First-principles data

1. Mo (110), bare, reaction [C2H3O]* + Hf(NMe2)4 → NMe2* + [C2H3O]Hf(NMe2)3* (Hf(NMe2)4 = tetrakis(dimethylamido)hafnium) at a full inhibitor layer of acetic acid (bound by AcOH → C2H3O* + O* + ½ H2; 3.9 per nm²), 1.54 nm² supercell: r2SCAN+rVV10 transition-state Hf–O distance (reacting atoms) 2.38 Å, transition-state Hf–N distance (reacting atoms) 2.94 Å, transition-state N–Mo distance (reacting atoms) 2.20 Å
2. bare Cu(111), reaction Hf(OtBu)4 → Hf(OtBu)3* + OtBu* (Hf(OtBu)4 = tetrakis(tert-butoxo)hafnium) at a full inhibitor layer of ethanol (bound by EtOH → C2H5O* + ½ H2; 4.7 per nm²), 1.48 nm² cell: r2SCAN+rVV10 (remark: the inhibitors move aside, over an unknown barrier) transition-state Hf–O distance (reacting atoms) 3.27 Å, transition-state O–Cu distance (reacting atoms) 3.18 Å
3. non-crystalline HfO2 with 6.7 surface OH groups per square nanometer, reaction [C2H3O2]* + Hf(MeCp)2Me(OMe) → Me* + [C2H3O2]Hf(MeCp)2(OMe)* (Hf(MeCp)2Me(OMe) = methoxo(methyl)bis(methylcyclopentadienyl)hafnium) at a full inhibitor layer of acetic acid (bound by AcOH + OH* → C2H3O2* + H2O; 6.7 per nm²), 1.19 nm² supercell: r2SCAN+rVV10 (remark: one patch of a glass that a learned potential made; other bonds change too) transition-state Hf–O distance (reacting atoms) 2.40 Å, reacting C-Hf distance at the transition state (shorter of two) 2.51 Å, transition-state C-Hf distance of the reacting pairs, longer of the two 2.68 Å
4. bare W(110), reaction [C5H7O2]* + Hf(MeCp)2Me(OMe) → Me* + [C5H7O2]Hf(MeCp)2(OMe)* (Hf(MeCp)2Me(OMe) = methoxo(methyl)bis(methylcyclopentadienyl)hafnium) at a full inhibitor layer of acetylacetone (enol) (bound by Hacac → C5H7O2* + ½ H2; 2.7 per nm²), 1.48 nm² cell: r2SCAN+rVV10 (remark: an unconfirmed saddle) transition-state Hf–O distance (reacting atoms) 2.89 Å, transition-state Hf–C distance (reacting atoms) 2.90 Å, transition-state C–W distance (reacting atoms) 2.38 Å
5. non-crystalline SiO2 with 4.1 surface OH groups per square nanometer, reaction [C4H7O2]* + HfCl4 → Cl* + [C4H7O2]HfCl3 at a full inhibitor layer of butanoic acid (bound by nPrCOOH + OH* → C4H7O2* + H2O; 3.4 per nm²), 1.45 nm² supercell: r2SCAN+rVV10 (remark: an unconfirmed saddle; one patch of a glass that a learned potential made; the slab has a lower form) transition-state Hf–O distance (reacting atoms) 2.53 Å, transition-state Cl–Si distance (reacting atoms) 2.11 Å, transition-state Hf–Cl distance (reacting atoms) 3.00 Å, transition-state O–Si distance (reacting atoms) 2.16 Å
6. bare Ru(0001), reaction [C2H5O]* + Hf(MeCp)2Me(OMe) → Me* + [C2H5O]Hf(MeCp)2(OMe) (Hf(MeCp)2Me(OMe) = methoxo(methyl)bis(methylcyclopentadienyl)hafnium) at a full inhibitor layer of ethanol (bound by EtOH → C2H5O* + ½ H2; 5.7 per nm²), 1.57 nm² cell: r2SCAN+rVV10 (remark: an unconfirmed saddle) transition-state Hf–O distance (reacting atoms) 2.88 Å, transition-state Hf–C distance (reacting atoms) 2.70 Å, transition-state C–Ru distance (reacting atoms) 2.21 Å